With DFT (PBEsol), we obtain for a (011) slab of niobium oxide Nb₆O in Fddd, No. 70 a γ_surf of 2.7 J m-2. With hybrid DFT (HSE06), we obtain for Ga₉Sb₇Se₉ in P3, No. 143 a theoretical minimum direct energy gap of 1.26 eV and a theoretical electronic band gap Eg with SOC included of 1.12 eV. Calculations on a (001) slab of Ba₆Mo₅O₂₀(AsO₄) in P1̄, No. 2 with DFT (r2SCAN) (remark: on (001), C nearest to Ba, H to O) yield a dissociative chemisorption energy of CH₄ with neighbouring fragments, using the run's exchange-correlation functional of -0.54 eV. With r2SCANh, we obtain for Ag₂₃PbCdO₄(PO₄)₇ in P1, No. 1 a net magnetization of 0.0 μB per atom. With DFT (r2SCAN), we obtain for the (101) surface of Na2Ca(CO3)2 in P-4 (remark: may be polar) a γ_surf of 0.6 J m-2. Calculations on Ca₆Zr₇Tc(BO₃)₁₄ in P1, No. 1 with DFT (r2SCAN) (remark: the magnetic order is undecided) yield a maximum local magnetic moment of 1.22 μ_B, a magnetization of 0.01 T and an energy advantage of parallel spin alignment over the best alternative arrangement of 0.0 meV per magnetic atom. With DFT (r2SCAN), we obtain for Rb2CdO2 in I4/mmm a net magnetization of 0.0 μB per atom. Calculations on the (210) surface of AgMg8Cd7Te16 in P1 with DFT (r2SCAN) yield a γ_surf of 0.3 J m-2. With DFT (r2SCAN), we obtain for a (001) slab of intermetallic Y₃Pt₄Al₇ in C2/m, No. 12 a vacuum work function of 4.1 eV. With DFT (r2SCAN), we obtain for Cu₂Se (copper(I) selenide) in P1̄, No. 2 a K0 of 48 GPa. With DFT (r2SCAN), we obtain for the yttrium bismuth gallium oxide Y₂BiGaO₇ in Imma, No. 74 a crystal density of 6.81 g/cm³, a formation energy with respect to competing phases of 30 meV per atom and an atomisation energy per atom of 5.58 eV atom⁻¹. With DFT (r2SCAN), we obtain for the (101) surface of Na4Hf3Ti9N16 in Pm a γ_surf of 1.2 J m-2. Calculations on the lithium copper titanium oxide LiCu₃Ti₂O₆ in C2/m, No. 12 with hybrid DFT (HSE06) yield a volume per atom of 11 Å^3/atom. Calculations on C15 HfCo₂ with DFT (r2SCAN) yield a rigidity modulus of 90 GPa and a Young's modulus of 233 GPa. With DFT (r2SCAN), we obtain for the strontium cadmium sulfide Sr₂CdS₃ in P3̄m1, No. 164 a volume per atom of 25 Å^3/atom. Calculations on intermetallic BaSc₄Ir₃Cu in P4/nmm, No. 129 with DFT (r2SCAN) yield a ΔHf of -0.8 eV atom⁻¹. With DFT (r2SCAN), we obtain for CaCu11 in I41/amd a net magnetization of 0.0 μB per atom. Calculations on the calcium zinc antimonide CaZn₂Sb₂ in P3̄m1, No. 164 with HSEsol yield a net magnetization of 0.0 μB per atom. Calculations on intermetallic Co₃IrPd₂ in Amm2, No. 38 with DFT (r2SCAN) yield a volume per atom of 13 Å^3/atom. With r2SCAN+rVV10, we obtain for cubic germanium monosulfide in Fm3̄m, No. 225 a ΔHf of -0.2 eV atom⁻¹. Experimentally, GeS (Pnma) has a formation enthalpy of -69 kJ/mol (298 K). Calculations on CuAu6Al2 in Fmmm with DFT (r2SCAN) yield a K0 of 145 GPa. With DFT (r2SCAN), we obtain for Y3NiSb3 in P4/nmm a ΔHf of -1.2 eV atom⁻¹. Calculations on intermetallic Tm₃Pd₃Ga₈ in Immm, No. 71 with DFT (r2SCAN) (remark: 4f levels left out) yield a theoretical Eg of 0.0 eV. Calculations on intermetallic LaTh₂Ni in Pnma, No. 62 with r2SCAN+rVV10 yield a ΔHf of -0.2 eV atom⁻¹.